Calculated properties

## tetragonal Pt3In (100) surface [I4/mmm], thickness t = 4.1 Å
LDA results
work function: 5.09 eV

## tetragonal Fe3B2 (101) surface [P4/mbm], thickness t = 7.5 Å
r²SCAN results
remark: doubtful
work function: 4.32 eV

## tetragonal PtCu4 (001) surface [I4/m], thickness t = 7.4 Å
LDA results
remark: doubtful: the k-mesh, or the interpolation on it, may be too coarse
work function: 5.14 eV

## hexagonal La3CrAl3Ge2 (10-10) surface [P-62m], thickness t = 18.6 Å
rMS-RPBEl results
work function: 2.44 eV

## trigonal PtCu2Al2 (11-20) surface [P3m1], thickness t = 4.1 Å
GGA-PBEsol results
work function: 4.55 eV

## monoclinic Ba5Mg (100) surface [C2/m], thickness t = 20.5 Å
HSE results
work function: 2.38 eV

## cubic Ti6Sn2O (111) surface [Fm-3m], thickness t = 19.1 Å
r²SCAN results
work function: 4.30 eV

## hexagonal Ti4InGeC2 (11-20) surface [P-6m2], thickness t = 4.6 Å
r²SCAN results
work function: 3.59 eV

## monoclinic Sr5Ga2 (001) surface [C2/c], thickness t = 8.1 Å
optB88-vdW results
work function: 2.80 eV

## tetragonal ScAlGe (001) surface [I4/mmm], thickness t = 13.7 Å
LDA results
work function: 3.70 eV

## trigonal HfZrCTe (11-20) surface [P-3m1], thickness t = 8.7 Å
MS1 results
work function: 3.93 eV

## trigonal Co2PtNiCu4 (11-20) surface [P3m1], thickness t = 6.4 Å
HSE results
work function: 4.40 eV

## trigonal Y2ZrN3 (10-10) surface [P-3m1], thickness t = 11.6 Å
r²SCAN results
work function: 3.44 eV

## TiV2Si6 [C222], (001) surface, 19.1 Å film
r²SCAN results
work function: 4.22 eV

## tetragonal HfTi2C2N (110) surface [I4mm], thickness t = 8.8 Å
LDA results
work function: 4.01 eV

## tetragonal PdNi2Zn3 (110) surface [P4/mmm], thickness t = 5.9 Å
GAM results
work function: 4.33 eV

## orthorhombic Ni8Sn2Sb (001) surface [Immm], thickness t = 5.5 Å
GGA-PBEsol results
work function: 4.63 eV

## LaRhPdSbAs, (100) film, about 9 Å thick (on the ordered crystal's own axes), with Ir for the outermost Rh
rMGGAC results
work function: 4.13 eV

## VNi2Ge, (010) film, about 8 Å thick (on the ordered crystal's own axes)
r²SCAN results
work function: 4.62 eV

## tetragonal SrScP (100) surface [P4/nmm], thickness t = 22.9 Å
MS1 results
work function: 3.14 eV

## cubic MnCoPtAl (110) surface [F-43m], thickness t = 6.3 Å
GAM results
work function: 4.49 eV

## trigonal Pd2CuIn (11-20) surface [P3m1], thickness t = 8.7 Å
r²SCAN results
work function: 4.26 eV

## monoclinic MnCu2Zn6 (010) surface [C2/m], thickness t = 3.8 Å
HSE results
remark: not the ground state
work function: 4.02 eV

## cubic Ta2VFe (110) surface [Fm-3m], thickness t = 6.5 Å
HSE results
work function: 4.75 eV